Calculated properties

Crystal & Symmetry & System & measured & Functional & Remark & Result \\
\hline
cubic MoAl$_{12}$ & Im-3, cubic & Al-site Co (CoAl), 4.17% Co substitution & - & DFT-LDA & - & electronic DOS in a window of about ±0.4 eV centered on the Fermi energy 0.486 states/eV per atom \\
TiPtSTe3 & P3m1 & P substituting for S, 1 in 4 & - & DFT-LDA & - & electronic DOS in a window of about ±0.4 eV centered on the Fermi energy 0.497 states/eV per atom; net μ$_{spin}$ per cell 0.001 Bohr magnetons; largest local magnetic moment (spin contribution) 0.002 Bohr magnetons \\
Ti6V2CN3 & Cm & - & - & HISS & - & electronic DOS in a window of about ±0.4 eV centered on the Fermi energy 0.401 states/eV per atom \\
rock-salt MnN & Fm-3m & - & MnN (θ, tetragonally distorted rocksalt, I4/mmm): ordered moment 3.3 μB (for Mn, 298 K, neutron powder diffraction) & r2SCAN meta-GGA & not the ground state & electronic DOS in a window of about ±0.4 eV centered on the Fermi energy 0.393 states/eV per atom; spin polarization near E$_{F}$ 42.83 %; largest local magnetic moment (spin contribution) 3.471 Bohr magnetons \\
tetragonal MgNbZn$_{2}$ & P4/mmm, tetragonal & neutral Mg-on-Nb antisite defect (MgNb), supercell of 32 atoms & - & vdW-DF-cx & - & electronic DOS in a window of about ±0.4 eV centered on the Fermi energy 0.346 states/eV per atom \\
hexagonal Ti$_{5}$Sn$_{3}$ & P6$_{3}$/mcm, hexagonal & - & - & optB88-vdW & - & electronic DOS in a window of about ±0.4 eV centered on the Fermi energy 0.920 states/eV per atom \\
ScMn6GaGe5 & P-6m2 & - & - & DFT-LDA & - & electronic DOS in a window of about ±0.4 eV centered on the Fermi energy 0.737 states/eV per atom; spin polarization near E$_{F}$ 25.71 %; largest local magnetic moment (spin contribution) 1.834 Bohr magnetons \\
rhombohedral MgRh$_{2}$BiO$_{6}$ & R3, rhombohedral & - & - & DFT-LDA & doubtful: the average over energy may be far from the value at the Fermi level itself, and can even change the other way & electronic DOS in a window of about ±0.4 eV centered on the Fermi energy 0.309 states/eV per atom \\
rhombohedral Ti$_{7}$Co$_{6}$ & R-3m, rhombohedral & - & - & r²SCAN+rVV10 & - & electronic DOS in a window of about ±0.4 eV centered on the Fermi energy 1.022 states/eV per atom \\
cubic Hg$_{3}$PbTe$_{4}$ & Pm-3m, cubic & - & - & DFT (PBEsol) & - & electronic DOS in a window of about ±0.4 eV centered on the Fermi energy 0.491 states/eV per atom; modulus of rigidity (Hill average) 17.11 GPa; aggregate Young's modulus Y (VRH) 46.30 GPa; isotropic Poisson ratio (VRH) 0.353; polycrystalline longitudinal elastic wave velocity v$_{l}$ 2.811 km/s; polycrystalline shear wave velocity 1.340 km/s \\
hexagonal MgCu$_{2}$ & P6$_{3}$/mmc, hexagonal & Mg-site Mn (MnMg), sublattice concentration 1/12 & - & GAM & - & electronic DOS in a window of about ±0.4 eV centered on the Fermi energy 0.378 states/eV per atom; spin polarization near E$_{F}$ -5.69 %; net μ$_{spin}$ per cell 4.531 Bohr magnetons; largest local magnetic moment (spin contribution) 4.117 Bohr magnetons \\
tetragonal YbZn$_{11}$ & I4$_{1}$/amd, tetragonal & - & - & optPBE-vdW & - & electronic DOS in a window of about ±0.4 eV centered on the Fermi energy 0.194 states/eV per atom \\